DFT results

mBEEF gives α-GeTe (space group R3m) (-2.4% biaxial strain in the (10-10) plane, other dimensions held) an E(ε) − E(0) of 9.931 meV atom⁻¹ and a mean biaxial stress (tension positive) of -2.419 GPa.

SevenNet-0 (machine-learned potential) predicts that CuAl2-type iron digermanide (under biaxial strain of +1.6% in the (110) plane) has an E(ε) − E(0) of 1.757 meV atom⁻¹ and a mean biaxial stress (tension positive) of 1.059 GPa.

DFT-r2SCAN gives Mg3ZnTe4 (space group P-43m) (+4.5% biaxial (111) strain at constant perpendicular cell length) an E(ε) − E(0) of 35.23 meV atom⁻¹ and a mean biaxial stress (tension positive) of 3.509 GPa.

DFT (LDA) gives TeSe2 (space group C2/m) (under biaxial strain of -3% in the (100) plane) an E(ε) − E(0) of 12.87 meV atom⁻¹ and a mean biaxial stress (tension positive) of -2.312 GPa.

r2SCAN+D3(BJ) predicts that MgPb2I6 (space group C2/m) (-3% uniaxial strain along [010]) has an E(ε) − E(0) of 3.132 meV atom⁻¹ and a σ (uniaxial, tension positive) of -0.851 GPa.

PET-OMAD-S+D3(BJ) (machine-learned potential) predicts that Al2Te5 (space group Cmc21) (under biaxial strain of +2% in the (001) plane) has an E(ε) − E(0) of 4.091 meV atom⁻¹ and a mean biaxial stress (tension positive) of 1.079 GPa.

optPBE-vdW gives ZnHgO2 (space group C2/c) (under biaxial strain of -4.5% in the (001) plane) an E(ε) − E(0) of 18.55 meV atom⁻¹ and a mean biaxial stress (tension positive) of -4.412 GPa.

DFT-PBEsol gives wurtzite zinc oxide (-1% strain applied along the [1-100] axis) an E(ε) − E(0) of 0.420 meV atom⁻¹ and a σ (uniaxial, tension positive) of -1.131 GPa.

PET-OMAD-S (machine-learned potential) predicts that PbCdSn2Se4 (space group P2/m) (under biaxial strain of +0.8% in the (001) plane) has an E(ε) − E(0) of 0.560 meV atom⁻¹ and a mean biaxial stress (tension positive) of 0.440 GPa.

rVV10 predicts that Zn6Te5S (space group Cm) (under biaxial strain of +2% in the (001) plane) has an E(ε) − E(0) of 6.075 meV atom⁻¹ and a mean biaxial stress (tension positive) of 1.699 GPa.

PET-OMat-S (machine-learned potential) gives rhombohedral aluminum carbide (-1.5% strain applied along the [1-100] axis) an E(ε) − E(0) of 2.270 meV atom⁻¹ and a σ (uniaxial, tension positive) of -4.141 GPa.

Tersoff (force field) predicts that silicon carbide (space group P42/mnm) (-1% strain applied along the [100] axis) has an E(ε) − E(0) of 1.133 meV atom⁻¹ and a σ (uniaxial, tension positive) of -3.430 GPa.

DFT (LDA) gives CaMg2Sb2 (space group P-3m1) (+3% biaxial strain in the (0001) plane, other dimensions held) an E(ε) − E(0) of 15.59 meV atom⁻¹ and a mean biaxial stress (tension positive) of 3.193 GPa.

DFT (LDA) predicts that calcite-type gallium borate (+1.6% strain applied along the [0001] axis) has an E(ε) − E(0) of 1.577 meV atom⁻¹ and a σ (uniaxial, tension positive) of 3.769 GPa.

rev-vdW-DF2 predicts that 2H-tungsten disulfide (space group P63/mmc) (+2% biaxial (0001) strain at constant perpendicular cell length) has an E(ε) − E(0) of 12.36 meV atom⁻¹ and a mean biaxial stress (tension positive) of 5.476 GPa.

DFT-PBEsol predicts that InGaS2 (space group P21/m) (+2.4% biaxial strain in the (010) plane) has an E(ε) − E(0) of 3.806 meV atom⁻¹ and a mean biaxial stress (tension positive) of 0.891 GPa.

CHGNet 0.3.0 (machine-learned potential) gives InGaAl2N4 (space group I-4) (under biaxial strain of +1.5% in the (001) plane) an E(ε) − E(0) of 2.545 meV atom⁻¹ and a mean biaxial stress (tension positive) of 2.101 GPa.

rigid-ion Morse (force field) gives tetragonal rutile tin dioxide (under +4.5% shear between [100] and [001]) an E(ε) − E(0) of 9.476 meV atom⁻¹ and a τ of 5.628 GPa.

SevenNet-l3i5 (machine-learned potential) gives RuNiCuAl2 (space group I4mm) (+2.4% uniaxial strain along [110]) an E(ε) − E(0) of 4.465 meV atom⁻¹ and a σ (uniaxial, tension positive) of 4.680 GPa.

DFT-PBEsol predicts that PtIr2Cu3 (space group P-6m2) (under biaxial strain of +2.25% in the (0001) plane) (remark: doubtful) has an E(ε) − E(0) of 20.02 meV atom⁻¹.

DFT-PBEsol gives Ga3N2As (space group P3m1) (under biaxial strain of +2% in the (10-10) plane) (remark: doubtful) an E(ε) − E(0) of 6.949 meV atom⁻¹.

PET-OMat-S (machine-learned potential) gives zinc-blende BeSe (space group F-43m) (+3% biaxial strain in the (001) plane, other dimensions held) an E(ε) − E(0) of 15.79 meV atom⁻¹ and a mean biaxial stress (tension positive) of 4.593 GPa.

PET-OMat-S (machine-learned potential) gives half-Heusler MnCoTe (-3% strain applied along the [111] axis) an E(ε) − E(0) of 6.774 meV atom⁻¹ and a σ (uniaxial, tension positive) of -4.396 GPa.

DFT-r2SCAN gives Zn3TeS2 (space group I212121) (under biaxial strain of +1% in the (001) plane) an E(ε) − E(0) of 1.494 meV atom⁻¹ and a mean biaxial stress (tension positive) of 1.167 GPa.